Simulation summary

At the r2SCAN+rVV10 level, tungsten cluster (n = 2) on a bare TiC(100) substrate (lowest-energy structure found, unreacted with the surface) (remark: this method missed its lab check) shows a −E_form per atom of the adsorbed cluster, relative to isolated adatoms (positive = stable) of 0.13 eV, a single-atom removal energy, referenced to an isolated adatom on the surface of 0.26 eV, an excess energy per atom relative to the bulk metal of 3.20 eV and an average binding energy per atom of the supported cluster, free-atom reference (positive = bound) of 5.15 eV. At the RPBE level, a 2-atom Ag cluster on Ru(0001), with a quarter layer of O in hcp hollows (2×2) (lowest form found, unreacted with the surface) (remark: the same calculation in r2SCAN+rVV10 missed its lab check) shows a −E_form per atom of the adsorbed cluster, relative to isolated adatoms (positive = stable) of 0.00 eV, a single-atom removal energy, referenced to an isolated adatom on the surface of 0.00 eV, an excess energy per atom relative to the bulk metal of 0.33 eV and an average binding energy per atom of the supported cluster, free-atom reference (positive = bound) of 1.68 eV. According to GGA-PBEsol, a 4-atom Mo cluster on graphene (lowest form found, unreacted with the surface) (remark: the same calculation in r2SCAN+rVV10 missed its lab check) has a −E_form per atom of the adsorbed cluster, relative to isolated adatoms (positive = stable) of 3.34 eV, a single-atom removal energy, referenced to an isolated adatom on the surface of 4.71 eV, an excess energy per atom relative to the bulk metal of 3.38 eV, an average binding energy per atom of the supported cluster, free-atom reference (positive = bound) of 3.74 eV and a dissociation energy into adsorbed 2-atom and 2-atom clusters of 4.48 eV. At the GGA-PBEsol level, Ru2/W(110) (lowest-energy structure found, unreacted with the surface) (remark: the same calculation in r2SCAN+rVV10 missed its lab check) shows a −E_form per atom of the adsorbed cluster, relative to isolated adatoms (positive = stable) of -0.03 eV, a single-atom removal energy, referenced to an isolated adatom on the surface of -0.06 eV, an excess energy per atom relative to the bulk metal of 0.27 eV and an average binding energy per atom of the supported cluster, free-atom reference (positive = bound) of 7.50 eV. According to RPBE, a 2-atom Mo cluster on Mo(110), with half a layer of O in threefold hollows (2×1) (most stable isomer identified, with any surface reaction) (remark: the same calculation in r2SCAN+rVV10 missed its lab check; it reacts with the surface, and a lower structure may well be missing) has a −E_form per atom of the adsorbed cluster, relative to isolated adatoms (positive = stable) of 1.00 eV, an excess energy per atom relative to the bulk metal of 1.02 eV and an average binding energy per atom of the supported cluster, free-atom reference (positive = bound) of 4.63 eV. At the RPBE level, Ag_5/c-TaN(100) (clean surface, distorted cubic substrate) (lowest-energy structure found, unreacted with the surface) (remark: the same calculation in r2SCAN+rVV10 missed its lab check; a larger cell may hold a lower, longer shape; a soft, vacancy-free slab, unlike the real crystal) shows a −E_form per atom of the adsorbed cluster, relative to isolated adatoms (positive = stable) of 0.23 eV, a single-atom removal energy, referenced to an isolated adatom on the surface of 0.38 eV, an excess energy per atom relative to the bulk metal of 0.47 eV, an average binding energy per atom of the supported cluster, free-atom reference (positive = bound) of 1.55 eV and a dissociation energy into adsorbed 3-atom and 2-atom clusters of 0.50 eV. According to rev-vdW-DF2, the Mo6 cluster on a (0001)-oriented α-Al2O3 substrate fluorinated to a surface density of 15.3 bridging F/nm² (lowest-energy structure found, unreacted with the surface) (remark: the same calculation in r2SCAN+rVV10 missed its lab check) has a −E_form per atom of the adsorbed cluster, relative to isolated adatoms (positive = stable) of 3.48 eV, an excess energy per atom relative to the bulk metal of 3.14 eV, an average binding energy per atom of the supported cluster, free-atom reference (positive = bound) of 3.62 eV, a dissociation energy into adsorbed 4-atom and 2-atom clusters of 5.17 eV and a dissociation energy into adsorbed 3-atom and 3-atom clusters of 6.91 eV. At the HSE06+D3(BJ)//r2SCAN+rVV10 level, a 6-atom Al cluster on monolayer MoS2 (lowest form found, unreacted with the surface) (remark: the same calculation in r2SCAN+rVV10 missed its lab check; a larger cell may hold a lower, longer shape; the program warned about an electronic state) shows a −E_form per atom of the adsorbed cluster, relative to isolated adatoms (positive = stable) of 0.71 eV. According to RPBE, Ag3/Co(0001) (lowest-energy structure found, unreacted with the surface) (remark: the same calculation in r2SCAN+rVV10 missed its lab check) has a −E_form per atom of the adsorbed cluster, relative to isolated adatoms (positive = stable) of 0.04 eV, a single-atom removal energy, referenced to an isolated adatom on the surface of 0.06 eV, an excess energy per atom relative to the bulk metal of 0.03 eV and an average binding energy per atom of the supported cluster, free-atom reference (positive = bound) of 1.99 eV. At the r2SCAN+rVV10 level, Ru_6 on single-layer WSe2 (lowest-energy structure found, unreacted with the surface) (remark: this method missed its lab check; its magnetic state differs between methods) shows a −E_form per atom of the adsorbed cluster, relative to isolated adatoms (positive = stable) of 1.63 eV, a single-atom removal energy, referenced to an isolated adatom on the surface of 2.58 eV, an excess energy per atom relative to the bulk metal of 2.87 eV, an average binding energy per atom of the supported cluster, free-atom reference (positive = bound) of 3.80 eV and a dissociation energy into adsorbed 3-atom and 3-atom clusters of 4.78 eV. According to GGA-PBEsol, platinum cluster (n = 2) on a bare ZrN(100) substrate (lowest-energy structure found, unreacted with the surface) (remark: the same calculation in r2SCAN+rVV10 missed its lab check) has a −E_form per atom of the adsorbed cluster, relative to isolated adatoms (positive = stable) of 0.15 eV, a single-atom removal energy, referenced to an isolated adatom on the surface of 0.30 eV and an excess energy per atom relative to the bulk metal of 1.07 eV. According to RPBE, iron cluster (n = 4) on a bare TiN(100) substrate (lowest-energy structure found, unreacted with the surface) (remark: the same calculation in r2SCAN+rVV10 missed its lab check; its magnetic state differs between methods) has a −E_form per atom of the adsorbed cluster, relative to isolated adatoms (positive = stable) of 0.95 eV, a single-atom removal energy, referenced to an isolated adatom on the surface of 1.66 eV, an excess energy per atom relative to the bulk metal of 1.47 eV, an average binding energy per atom of the supported cluster, free-atom reference (positive = bound) of 2.80 eV and a dissociation energy into adsorbed 2-atom and 2-atom clusters of 1.67 eV. According to GGA-PBEsol, a 2-atom Zn cluster on Si(111), with one H on each top Si atom (lowest form found, unreacted with the surface) (remark: the same calculation in r2SCAN+rVV10 missed its lab check) has a −E_form per atom of the adsorbed cluster, relative to isolated adatoms (positive = stable) of 0.11 eV, a single-atom removal energy, referenced to an isolated adatom on the surface of 0.21 eV, an excess energy per atom relative to the bulk metal of 1.40 eV and an average binding energy per atom of the supported cluster, free-atom reference (positive = bound) of 0.18 eV. At the HSE06+D3(BJ)//r2SCAN+rVV10 level, cobalt cluster (n = 6) on a bare GaN(10-10) substrate (lowest-energy structure found, unreacted with the surface) (remark: the same calculation in r2SCAN+rVV10 missed its lab check; the program warned about an electronic state) shows a −E_form per atom of the adsorbed cluster, relative to isolated adatoms (positive = stable) of 0.43 eV, an average binding energy per atom of the supported cluster, free-atom reference (positive = bound) of 2.81 eV and a dissociation energy into adsorbed 4-atom and 2-atom clusters of 1.22 eV. According to GGA-PBEsol, Ni_5 cluster on α-cristobalite SiO2(101) with 4.9 single silanols per nm² (lowest-energy structure found, unreacted with the surface) (remark: the same calculation in r2SCAN+rVV10 missed its lab check; may include a change of the surface itself; rests on an intact structure that is metastable against reacting with the surface; the program warned about an electronic state; a cluster changed between flat and heaped in this method) has a −E_form per atom of the adsorbed cluster, relative to isolated adatoms (positive = stable) of 1.09 eV, a single-atom removal energy, referenced to an isolated adatom on the surface of 1.63 eV, an excess energy per atom relative to the bulk metal of 2.34 eV, an average binding energy per atom of the supported cluster, free-atom reference (positive = bound) of 3.12 eV and a dissociation energy into adsorbed 3-atom and 2-atom clusters of 2.89 eV. At the rev-vdW-DF2 level, a 2-atom Pt cluster on monolayer 1T-HfS2 (lowest form found, including any reaction with the surface) (remark: the same calculation in r2SCAN+rVV10 missed its lab check; it reacts with the surface, and a lower structure may well be missing) shows a −E_form per atom of the adsorbed cluster, relative to isolated adatoms (positive = stable) of 0.12 eV and an excess energy per atom relative to the bulk metal of 1.17 eV.